Calculated properties

Within r2SCAN, Ag at the grain boundary of a Σ5 (001) twist bicrystal of fcc Cu (Cu-site substitution, solute areal density 3.13 nm⁻²) is found to have a closest Ag-Cu approach of 2.66 Å, a net atomic charge of the Ag solute from Bader analysis of -0.11 e and an expansion normal to the boundary relative to the clean boundary of 0.11 Å.